Gd3InC (Pm-3m): theory against experiment

### Lattice constant a
| source | value | notes |
|---|---|---|
| DFT (PBE) | 4.979 Å | calculated |
| expt. | 4.953 Å | cubic antiperovskite |